We ran transition-state theory on rev-vdW-DF2//r²SCAN+rVV10 on the reaction O-H* + Ru(acac)3 → O-Ru(acac)2* + Hacac (Ru(acac)3 = tris(acetylacetonato)ruthenium) on β-Si<sub>3</sub>N<sub>4</sub>(0001) slab carrying 6.0 OH and 6.0 NH surface groups per nm² (1.50 nm² supercell, gas pressure 10 Pa) (remark: not checked against measurements; a lower, reacted state exists; the slab has a lower form) and found that its Arrhenius activation energy for product desorption into the gas phase at 250 °C is 1.11 eV and its log10 of the rate coefficient for desorption of the gaseous product in s⁻¹ at 250 °C is 8.5.
We ran transition-state theory on HSE06-D3(BJ)//r²SCAN+rVV10 on the reaction O-H* + Mo(MeCp)(CO)2(NO) → O-Mo(CO)2(NO)* + MeCpH (Mo(MeCp)(CO)2(NO) = dicarbonyl(methylcyclopentadienyl)(nitrosyl)molybdenum) on amorphous Al<sub>2</sub>O<sub>3</sub> film surface with an areal OH density of 7.2/nm² (1.11 nm² supercell, gas pressure 10 Pa) (remark: not checked against measurements; one patch of a glass that a learned potential made; the slab has a lower form; with estimated vibrations) and found that its Arrhenius activation energy for product desorption into the gas phase at 250 °C is 0.79 eV and its log10 of the rate coefficient for desorption of the gaseous product in s⁻¹ at 250 °C is 10.1.
We ran transition-state theory on ωB97M-V//r²SCAN+rVV10 on the reaction [C4H9O3P]H* + Hf(MeCp)2Me(OMe) → [C4H9O3P]Hf(MeCp)2(OMe)* + CH4 (Hf(MeCp)2Me(OMe) = methoxo(methyl)bis(methylcyclopentadienyl)hafnium) at a full inhibitor layer of butylphosphonic acid (bound by BuPO3H2 + OH* → PC4H10O3* + H2O; 3.4 per nm²), less one molecule per cell, on amorphous SiO2 with 4.1 OH per nm² (1.45 nm² cell, gas at 10 Pa) (remark: not checked against measurements; one patch of a glass that a learned potential made; the slab has a lower form; with estimated vibrations) and found that its Arrhenius activation energy for product desorption into the gas phase at 250 °C is 0.23 eV and its log10 of the rate coefficient for desorption of the gaseous product in s⁻¹ at 250 °C is 12.4.
When the reaction C4H12NOSi* + H2 → C4H13NOSi + H* at a full inhibitor layer of bis(dimethylamino)dimethylsilane (bound by SiMe2(NMe2)2 + H* → SiC4H12N* + C2H7N; 3.1 per nm²) on amorphous Ta2O5 with 4.7 OH per nm² (1.27 nm² cell, gas at 10 Pa) is calculated with transition-state theory on r²SCAN+rVV10 (remark: this method missed its lab check on layers' densities and losses; one patch of a glass that a learned potential made; the slab has a lower form; with estimated vibrations), the Arrhenius activation energy for product desorption into the gas phase at 250 °C is 0.79 eV, the base-10 logarithm of the Arrhenius A factor for release of the gaseous product from the surface, in s⁻¹, at 250 °C is 19.5 and the log10 of the rate coefficient for desorption of the gaseous product in s⁻¹ at 250 °C is 11.9.
When the reaction F* + BuSH → SBu* + HF (BuSH = butanethiol) on amorphous HfO2 with 6.7 F per nm² (1.19 nm² cell, gas at 10 Pa) is calculated with transition-state theory on optB88-vdW//r²SCAN+rVV10 (remark: not checked against measurements; one patch of a glass that a learned potential made; other bonds change too; the slab has a lower form), the Arrhenius activation energy for product desorption into the gas phase at 250 °C is 1.13 eV and the log10 of the rate coefficient for desorption of the gaseous product in s⁻¹ at 250 °C is 5.3.